Formula; System; Theory; Remark; Result
(0001) face of beta-Si3N4 carrying 6.0 NH2 sites and 6.0 NH sites per nm²; "band of the bend of NH bonded to two Si (the lower in wavenumber of 2 such; 2 modes per cell) at the reacting site before the step N-H* + MoF6 → N-MoF5* + HF, in-plane cell area of 1.5 nm²"; r2SCAN+rVV10; not checked against measurements; IR band intensity per simulation cell (electric field along the surface normal) 0.3 km/mol
low-cristobalite SiO2(101) (single-silanol coverage: 4.9 nm⁻²); band of the O-H stretch of weakly hydrogen-bonded OH bonded to Si (one mode per cell) at the reacting site after the step O-H* + SiMe2(NMe2)2 → O-SiMe2(NMe2)* + HNMe2, in-plane cell area of 1.6 nm²; PBEsol; "not checked against measurements; the product may have lower forms; rough, from few k-points"; infrared band strength per cell, summed over the two in-plane axes 470 km/mol
clean 2×1-reconstructed Si(001) surface; "band of the bend of SiH bonded to three Si (the higher in wavenumber of 2 such; one mode per cell) at the reacting site after the step BH3(g) → BH2* + H* (at the two atoms of one dimer (bare Si and bare Si)), in-plane cell area of 2.4 nm²"; rev-vdW-DF2; "not checked against measurements; the product may have lower forms"; IR band intensity per simulation cell (electric field along the surface normal) 0.0 km/mol
(0001) face of 4H-SiC with each surface silicon capped by a single hydrogen atom; band of the bend of SiH bonded to three C (10 modes per cell) at the reacting site before the step Si-H* + HfCl4 → Si-HfCl3* + HCl, in-plane cell area of 1.0 nm²; r2SCAN+rVV10; not checked against measurements; IR band intensity per simulation cell (electric field along the surface normal) 0.0 km/mol
hydroxylated α-Al2O3(0001) with a bridging OH density of 15.3 nm⁻²; "band of the O-H stretch of hydrogen-bonded OH bonded to two Al and Mo (the lower in wavenumber of 2 such; one mode per cell) at the reacting site after the step O-H* + MoOCl4 → O-MoOCl3* + HCl, in-plane cell area of 1.4 nm²"; r2SCAN+rVV10; "not checked against measurements; the product may have lower forms"; IR band intensity per simulation cell (electric field along the surface normal) 2.8 km/mol
otherwise H-passivated Ge(001)-(2×1) surface; band of the umbrella of GeH3 bonded to Ge (one mode per cell) at the reacting site before the step GeH3* → GeH* + H2(g) (at the two atoms of one dimer (Ge-GeH3 and Ge-H)), in-plane cell area of 2.6 nm²; rev-vdW-DF2; not checked against measurements; IR band intensity per simulation cell (electric field along the surface normal) 100 km/mol